DFT results

HfPd5Sn (space group P4/mmm); r2SCAN; unscreened Drude plasma frequency ħω_p: 2.87 eV; minimum principal-axis bare plasma energy ħω_p,min: 2.76 eV; lowest plasmon energy: 9.79 eV; solar absorptivity of the opaque material: 42 %; light transmittance τv of a 10 nm layer: 13 %; energy width ΔE of the hyperbolic window: 0.00 eV
Ag5 Ba1 Mg7 (space group Imm2, #44); r2SCAN; unscreened Drude plasma frequency ħω_p: 4.47 eV; lowest plasmon energy: 9.15 eV; plasmonic figure of merit −ε′/ε″ at 633 nm: 2.2; solar absorptivity of the opaque material: 19 %; light transmittance τv of a 10 nm layer: 41 %; energy width ΔE of the hyperbolic window: 0.00 eV
NbMoCo6 (space group P-6m2); r2SCAN; unscreened Drude plasma frequency ħω_p: 3.27 eV; minimum principal-axis bare plasma energy ħω_p,min: 3.13 eV; lowest plasmon energy: 10.20 eV; solar absorptivity of the opaque material: 35 %; light transmittance τv of a 10 nm layer: 7 %; energy width ΔE of the hyperbolic window: 0.00 eV
Ir1 Ru2 (space group Pnma, #62); r2SCAN; unscreened Drude plasma frequency ħω_p: 7.49 eV; minimum principal-axis bare plasma energy ħω_p,min: 6.98 eV; lowest plasmon energy: 10.01 eV; solar absorptivity of the opaque material: 28 %; light transmittance τv of a 10 nm layer: 6 %; energy width ΔE of the hyperbolic window: 0.00 eV
Ta1 Zr3 (space group Cmcm, #63); r2SCAN; unscreened Drude plasma frequency ħω_p: 3.88 eV; minimum principal-axis bare plasma energy ħω_p,min: 3.74 eV; lowest plasmon energy: 17.30 eV; plasmonic figure of merit −ε′/ε″ at 633 nm: 0.21; solar absorptivity of the opaque material: 37 %; light transmittance τv of a 10 nm layer: 25 %
Al1 Nb2 Pd1 (space group P4/mmm, #123); r2SCAN; unscreened Drude plasma frequency ħω_p: 6.02 eV; minimum principal-axis bare plasma energy ħω_p,min: 4.38 eV; lowest plasmon energy: 17.51 eV; plasmonic figure of merit −ε′/ε″ at 633 nm: 0.40; solar absorptivity of the opaque material: 34 %; light transmittance τv of a 10 nm layer: 25 %
Sc2BiO (space group P4/nmm); r2SCAN; unscreened Drude plasma frequency ħω_p: 3.26 eV; minimum principal-axis bare plasma energy ħω_p,min: 0.93 eV; lowest plasmon energy: 13.74 eV; solar absorptivity of the opaque material: 56 %; light transmittance τv of a 10 nm layer: 38 %; energy width ΔE of the hyperbolic window: 0.25 eV
Au3SnSb (space group P21/m); r2SCAN+rVV10; unscreened Drude plasma frequency ħω_p: 4.23 eV; minimum principal-axis bare plasma energy ħω_p,min: 3.39 eV; lowest plasmon energy: 11.69 eV; plasmonic figure of merit −ε′/ε″ at 633 nm: 0.12; solar absorptivity of the opaque material: 41 %; light transmittance τv of a 10 nm layer: 23 %
Mg5 Ni1 (space group C2/m, #12); r2SCAN; unscreened Drude plasma frequency ħω_p: 5.45 eV; minimum principal-axis bare plasma energy ħω_p,min: 5.28 eV; lowest plasmon energy: 11.52 eV; plasmonic figure of merit −ε′/ε″ at 633 nm: 0.66; solar absorptivity of the opaque material: 25 %; light transmittance τv of a 10 nm layer: 16 %
Au2 Hf3 Zr1 (space group P4mm, #99); r2SCAN; unscreened Drude plasma frequency ħω_p: 3.63 eV; minimum principal-axis bare plasma energy ħω_p,min: 3.03 eV; lowest plasmon energy: 13.53 eV; solar absorptivity of the opaque material: 44 %; light transmittance τv of a 10 nm layer: 22 %; energy width ΔE of the hyperbolic window: 0.00 eV
Fe1 Hf1 Mg2 Rh4 (space group P4/mmm, #123); r2SCAN; unscreened Drude plasma frequency ħω_p: 3.61 eV; minimum principal-axis bare plasma energy ħω_p,min: 3.25 eV; lowest plasmon energy: 15.98 eV; solar absorptivity of the opaque material: 43 %; light transmittance τv of a 10 nm layer: 21 %; energy width ΔE of the hyperbolic window: 0.00 eV
Ir3 Mg1 W2 (space group P4/mmm, #123); r2SCAN; unscreened Drude plasma frequency ħω_p: 6.45 eV; minimum principal-axis bare plasma energy ħω_p,min: 5.79 eV; lowest plasmon energy: 15.37 eV; solar absorptivity of the opaque material: 38 %; light transmittance τv of a 10 nm layer: 14 %; energy width ΔE of the hyperbolic window: 0.00 eV